Calculated properties

## cadmium silicon diphosphide in P-4m2, tetragonal, at 2 GPa
MACE-MPA-0 (machine-learned potential) results
lowest zone-center optical phonon frequency (negative if imaginary): 70.49 cm-1

## Mg1 O2 Sn1 in P4mm, tetragonal
HSE06@PBE results
calculated VBM–CBM gap: 1.91 eV